First-principles data

According to r2SCAN+U, TlUF6 (Fm-3m) has a distance to the next valence band of its spin of 0.86 eV and a distance to the valence top of the other spin of 0.76 eV. According to r²SCAN, Ba2NpHfO6 (C2/m) has a distance to the next valence band of its spin of 0.00 eV. At the r²SCAN level, CsCuF3 (I4/mcm) shows a distance to the next valence band of its spin of 0.11 eV. At the r²SCAN level, Ba3Gd4O9 (R32) shows a distance to the next valence band of its spin of 0.03 eV.